Li substituting for Ga adjacent to Mg substituting for Ga in gallium nitride (M_tot = 1 μ_B at q = 0, M_tot = 2 μ_B at q = -1, metastable state at q = -1) was studied in DD-r2SCAN + one-dimensional multiphonon theory with HSE06 coupling (remark: from an extrapolated curve; other routes probably dominate; such values missed their lab check badly, and real capture can be far faster), where its direct multiphonon capture cross-section at 300 K (hole capture at charge -1) equals 3.1e-24 cm².
Tc substituting for Si in α-quartz silica (space group P3₂21) (overall spin moment 4 μB when the defect charge is -1, 3 μB when it is -2) was studied in DD-r2SCAN + one-dimensional multiphonon theory with HSE06 coupling (remark: the repulsion is overstated; depends on where the coupling is taken; such values missed their lab check badly, and real capture can be far faster), where its direct multiphonon capture cross-section at 300 K (electron capture at charge -1) equals 2.2e-19 cm².
Y substituting for Hf in hafnium silicate (space group I4₁/amd) (overall spin moment 1 μB when the defect charge is 0, 0 μB when it is -1) was studied in HSE06 + one-dimensional multiphonon theory (remark: the carrier changes its orbital on the way; depends on the cell's size; from an extrapolated curve; other routes probably dominate; near or past the s-wave limit, so it only shows fast capture; such values missed their lab check badly, and real capture can be far faster), where its direct multiphonon capture cross-section at 300 K (hole capture at charge -1) equals 5.3e-15 cm², its direct multiphonon capture cross-section at 450 K (hole capture at charge -1) equals 1.2e-14 cm², its direct multiphonon capture coefficient at 300 K (hole capture at charge -1) equals 3.3e-08 cm³/s and its activation energy of the capture cross-section near 300 K (hole capture at charge -1) equals 0.06 eV.
Zn substituting for Al adjacent to a H interstitial in aluminum nitride (overall spin moment 1 μB when the defect charge is -1, 0 μB when it is -2) was studied in DD-r2SCAN + one-dimensional multiphonon theory with HSE06 coupling (remark: one charge is never the lowest (negative U); the pair isn't bound at some charges; such values missed their lab check badly, and real capture can be far faster), where its direct multiphonon capture cross-section at 300 K (electron capture at charge -1) equals 6.8e-20 cm².
Si substituting for La in A-type lanthanum oxide (M_tot = 1 μ_B at q = 0, M_tot = 0 μ_B at q = -1, metastable state at q = 0) was studied in HISS + one-dimensional multiphonon theory with HSE06 coupling (remark: one charge is never the lowest (negative U); depends on where the coupling is taken; such values missed their lab check badly, and real capture can be far faster), where its direct multiphonon capture cross-section at 300 K (electron capture at charge 0) equals 6.3e-16 cm².
Within HISS + one-dimensional multiphonon theory with HSE06 coupling, Zr substituting for Ga adjacent to a Ga-site vacancy in monoclinic gallium oxide (at Ga sites with 4 O neighbors (average 1.84 Å) and 4 O neighbors (average 1.84 Å), spin moment 1 μB in the -1 charge state and 0 μB in the -2 charge state, with the -1 charge state in a metastable structure) (remark: it has rearranged away from the named sites; one charge is never the lowest (negative U); the host also self-traps holes; from an extrapolated curve; near or past the s-wave limit, so it only shows fast capture; such values missed their lab check badly, and real capture can be far faster) is found to have a direct multiphonon capture cross-section at 300 K (hole capture at charge -2) of 1.1e-14 cm².
Within HISS + one-dimensional multiphonon theory with HSE06 coupling, Br substituting for O in bixbyite indium oxide (space group Ia3̄) (overall spin moment 1 μB when the defect charge is +2, 0 μB when it is +1) (remark: the host also self-traps holes; the repulsion is overstated; such values missed their lab check badly, and real capture can be far faster) is found to have a direct multiphonon capture cross-section at 300 K (hole capture at charge +1) of 2.3e-21 cm².
Within HSE06 + one-dimensional multiphonon theory, Mg substituting for Sc in cubic scandium oxide (on Sc bonded to 6 O at 2.12 Å on average, magnetization 1 μB per cell at charge 0 and 0 μB per cell at charge -1, not the lowest-energy form at charge 0) (remark: the same atoms are lower as another defect; from an extrapolated curve; near or past the s-wave limit, so it only shows fast capture; such values missed their lab check badly, and real capture can be far faster) is found to have a direct multiphonon capture cross-section at 300 K (hole capture at charge -1) of 4e-14 cm², a direct multiphonon capture cross-section at 150 K (hole capture at charge -1) of 5.8e-14 cm², a direct multiphonon capture cross-section at 450 K (hole capture at charge -1) of 3.5e-14 cm², a direct multiphonon capture coefficient at 300 K (hole capture at charge -1) of 1.8e-07 cm³/s and an activation energy of the capture cross-section near 300 K (hole capture at charge -1) of -0.01 eV.
Ni on Mg's site in MgO (space group Fm-3m) (net spin 2 μB at charge 0 and 1 μB at charge -1) was studied in HISS + one-dimensional multiphonon theory with HSE06 coupling (remark: such values missed their lab check badly, and real capture can be far faster), where its direct multiphonon capture cross-section at 300 K (electron capture at charge 0) equals 3.8e-16 cm².
Interstitial F next to interstitial O in diamond cubic Si (space group Fd-3m) (net spin 1 μB at charge 0 and 0 μB at charge -1, in a metastable form at charge -1) was studied in HSE06 + one-dimensional multiphonon theory (remark: one charge is never the lowest (negative U); one charge would lose its carrier to a band; such values missed their lab check badly, and real capture can be far faster), where its direct multiphonon capture cross-section at 300 K (electron capture at charge 0) equals 5.2e-16 cm², its direct multiphonon capture cross-section at 150 K (electron capture at charge 0) equals 9.6e-17 cm², its direct multiphonon capture cross-section at 450 K (electron capture at charge 0) equals 8.1e-16 cm², its direct multiphonon capture coefficient at 300 K (electron capture at charge 0) equals 1.1e-08 cm³/s and its activation energy of the capture cross-section near 300 K (electron capture at charge 0) equals 0.04 eV.
Interstitial O in HfO2 (space group Pca21) (net spin 1 μB at charge +1 and 0 μB at charge 0) was studied in HSE06 + one-dimensional multiphonon theory (remark: one charge is never the lowest (negative U); the carrier changes its orbital on the way; from an extrapolated curve; such values missed their lab check badly, and real capture can be far faster), where its direct multiphonon capture cross-section at 300 K (hole capture at charge 0) equals 3.4e-16 cm², its direct multiphonon capture cross-section at 150 K (hole capture at charge 0) equals 4.2e-16 cm², its direct multiphonon capture cross-section at 450 K (hole capture at charge 0) equals 2.9e-16 cm², its direct multiphonon capture coefficient at 300 K (hole capture at charge 0) equals 2.1e-09 cm³/s and its activation energy of the capture cross-section near 300 K (hole capture at charge 0) equals -0.01 eV.
P substituting for Si adjacent to P substituting for Si in β-silicon nitride (space group P6₃/m) (M_tot = 1 μ_B at q = +1, M_tot = 0 μ_B at q = 0, metastable state at q = +1) was studied in DD-r2SCAN + one-dimensional multiphonon theory with HSE06 coupling (remark: it has rearranged away from the named sites; one charge is never the lowest (negative U); from an extrapolated curve; other routes probably dominate; depends on where the coupling is taken; such values missed their lab check badly, and real capture can be far faster), where its direct multiphonon capture cross-section at 300 K (electron capture at charge +1) equals 5.5e-24 cm².
Interstitial F next to interstitial F in InGaZnO4 (space group P2/m) (with its cations ordered, net spin 1 μB at charge -1 and 0 μB at charge -2, in a metastable form at charge -2) was studied in r2SCAN + one-dimensional multiphonon theory with HSE06 coupling (remark: one charge is never the lowest (negative U); other routes probably dominate; such values missed their lab check badly, and real capture can be far faster), where its direct multiphonon capture cross-section at 300 K (electron capture at charge -1) equals 3.2e-18 cm².
Within HISS + one-dimensional multiphonon theory with HSE06 coupling, an In-on-P antisite defect in indium phosphide (overall spin moment 2 μB when the defect charge is 0, 1 μB when it is -1) (remark: from an extrapolated curve; other routes probably dominate; such values missed their lab check badly, and real capture can be far faster) is found to have a direct multiphonon capture cross-section at 300 K (electron capture at charge 0) of 7.1e-20 cm² and a direct multiphonon capture cross-section at 300 K (hole capture at charge -1) of 3.2e-24 cm².
Within DD-r2SCAN + one-dimensional multiphonon theory with HSE06 coupling, F substituting for O adjacent to a H interstitial in α-alumina (overall spin moment 1 μB when the defect charge is +1, 0 μB when it is 0) (remark: one charge is never the lowest (negative U); one vibration describes it poorly; other routes probably dominate; such values missed their lab check badly, and real capture can be far faster) is found to have a direct multiphonon capture cross-section at 300 K (electron capture at charge +1) of 5e-21 cm².
Re substituting for Cd in cadmium telluride (overall spin moment 1 μB when the defect charge is +2, 0 μB when it is +1) was studied in HSE06 + one-dimensional multiphonon theory (remark: other routes probably dominate; such values missed their lab check badly, and real capture can be far faster), where its direct multiphonon capture cross-section at 300 K (hole capture at charge +1) equals 8.6e-22 cm², its direct multiphonon capture cross-section at 150 K (hole capture at charge +1) equals 2.3e-22 cm², its direct multiphonon capture cross-section at 450 K (hole capture at charge +1) equals 1.4e-21 cm², its direct multiphonon capture coefficient at 300 K (hole capture at charge +1) equals 1.1e-14 cm³/s and its activation energy of the capture cross-section near 300 K (hole capture at charge +1) equals 0.04 eV.
Sc substituting for Y in C-type yttrium oxide (Y site with O coordination number 6 and average bond distance 2.28 Å, supercell moment 0 μB for charge 0, 1 μB for charge -1) was studied in HISS + one-dimensional multiphonon theory with HSE06 coupling (remark: from an extrapolated curve; such values missed their lab check badly, and real capture can be far faster), where its direct multiphonon capture cross-section at 300 K (electron capture at charge 0) equals 2.9e-17 cm².
Within HISS + one-dimensional multiphonon theory with HSE06 coupling, Te substituting for As adjacent to a Ga-site vacancy in gallium arsenide (overall spin moment 1 μB when the defect charge is -1, 0 μB when it is -2) (remark: the carrier changes its orbital on the way; from an extrapolated curve; other routes probably dominate; such values missed their lab check badly, and real capture can be far faster) is found to have a direct multiphonon capture cross-section at 300 K (electron capture at charge -1) of 5e-21 cm².
Within HISS + one-dimensional multiphonon theory with HSE06 coupling, Y substituting for Ge in argutite (germanium dioxide) (overall spin moment 2 μB when the defect charge is +1, 1 μB when it is 0) (remark: such values missed their lab check badly, and real capture can be far faster) is found to have a direct multiphonon capture cross-section at 300 K (hole capture at charge 0) of 1.2e-15 cm².
Within r2SCAN + one-dimensional multiphonon theory with HSE06 coupling, Sb substituting for Zr in monoclinic zirconia (overall spin moment 1 μB when the defect charge is 0, 0 μB when it is -1) (remark: one charge is never the lowest (negative U); the host also self-traps holes; other routes probably dominate; such values missed their lab check badly, and real capture can be far faster) is found to have a direct multiphonon capture cross-section at 300 K (hole capture at charge -1) of 5.8e-19 cm².
Ga substituting for Hf adjacent to an O-site vacancy in ordered Hf₀.₅Zr₀.₅O₂ (space group Pc) (at an O site coordinated by 2 Hf and 1 Zr (mean distance 2.11 Å), magnetic moment 0 μB in charge state -1 and 1 μB in charge state -2) was studied in HSE06 + one-dimensional multiphonon theory (remark: from an extrapolated curve; such values missed their lab check badly, and real capture can be far faster), where its direct multiphonon capture cross-section at 300 K (electron capture at charge -1) equals 7.5e-17 cm², its direct multiphonon capture cross-section at 150 K (electron capture at charge -1) equals 1.7e-17 cm², its direct multiphonon capture cross-section at 450 K (electron capture at charge -1) equals 1.5e-16 cm², its direct multiphonon capture coefficient at 300 K (electron capture at charge -1) equals 6.5e-10 cm³/s and its activation energy of the capture cross-section near 300 K (electron capture at charge -1) equals 0.05 eV.
Within HISS + one-dimensional multiphonon theory with HSE06 coupling, a Ti-site vacancy in rutile titanium dioxide (overall spin moment 1 μB when the defect charge is -3, 0 μB when it is -4) (remark: one charge is never the lowest (negative U); depends on the cell's size; such values missed their lab check badly, and real capture can be far faster) is found to have a direct multiphonon capture cross-section at 300 K (electron capture at charge -3) of 1.8e-20 cm².
C substituting for B in boron nitride (space group F4̄3m) (overall spin moment 0 μB when the defect charge is +1, 1 μB when it is 0) was studied in r2SCAN + one-dimensional multiphonon theory with HSE06 coupling (remark: one charge is never the lowest (negative U); from an extrapolated curve; other routes probably dominate; such values missed their lab check badly, and real capture can be far faster), where its direct multiphonon capture cross-section at 300 K (electron capture at charge +1) equals 7.6e-17 cm².
Within r2SCAN + one-dimensional multiphonon theory with HSE06 coupling, Bi on Ge's site next to C on Ge's site in diamond-cubic Ge (space group Fd-3m) (net spin 1 μB at charge 0 and 0 μB at charge -1) (remark: one charge would lose its carrier to a band; such values missed their lab check badly, and real capture can be far faster) is found to have a direct multiphonon capture cross-section at 300 K (electron capture at charge 0) of 8.8e-15 cm².
Within r2SCAN + one-dimensional multiphonon theory with HSE06 coupling, P substituting for C adjacent to P substituting for Si in 4H-silicon carbide (hexagonal C site plus cubic (k) Si site, M(q = +2) = 0 μ_B, M(q = +1) = 1 μ_B) (remark: one charge is never the lowest (negative U); the pair isn't bound at some charges; from an extrapolated curve; near or past the s-wave limit, so it only shows fast capture; such values missed their lab check badly, and real capture can be far faster) is found to have a direct multiphonon capture cross-section at 300 K (electron capture at charge +2) of 5.9e-13 cm².
Within HSE06 + one-dimensional multiphonon theory, S on O's site next to a vacancy of O in wurtzite ZnO (space group P63mc) (net spin 0 μB at charge +2 and 1 μB at charge +1, in a metastable form at charge +1) (remark: one charge is never the lowest (negative U); from an extrapolated curve; near or past the s-wave limit, so it only shows fast capture; such values missed their lab check badly, and real capture can be far faster) is found to have a direct multiphonon capture cross-section at 300 K (electron capture at charge +2) of 9.9e-13 cm², a direct multiphonon capture cross-section at 150 K (electron capture at charge +2) of 5.6e-13 cm², a direct multiphonon capture cross-section at 450 K (electron capture at charge +2) of 1.1e-12 cm², a direct multiphonon capture coefficient at 300 K (electron capture at charge +2) of 2.3e-05 cm³/s and an activation energy of the capture cross-section near 300 K (electron capture at charge +2) of 0.01 eV.